First-principles data

C₁₅H₁₅F₃O (#4) / r2SCAN+rVV10 / volume per atom: 9 A^3/atom
MnSnVSe₃ (#63) / DFT-r2SCAN / volume per atom: 23 A^3/atom
Sr₄MgAg (#11) / DFT-r2SCAN / EFG tensor eigenvalue Vzz for Mg: -0.74 ×10²¹ V/m² / (Vxx − Vyy)/Vzz at the Mg site: 0.39 / magnitude of e²qQ/h at the Mg site: 3.54 MHz / highest nuclear quadrupole resonance frequency of magnesium: 1.03 MHz / EFG tensor eigenvalue Vzz for Ag: 2.80 ×10²¹ V/m² / (Vxx − Vyy)/Vzz at the Ag site: 0.31
Hf₃Mn₂Cu (#123) / DFT-r2SCAN / formation energy per atom: -0.1 eV per atom